Computed values

Rb3TaS4 [Pnma] by r2SCAN+rVV10 → cell volume per atom 31 Å^3/atom
H5IO3 [#7] by r2SCAN+D4 → cell volume per atom 12 Å^3/atom
AgSn4Te4I [#87] by r2SCAN+rVV10 → cell volume per atom 31 Å^3/atom
InRhTe2 [#164] by r2SCAN+rVV10 → cell volume per atom 26 Å^3/atom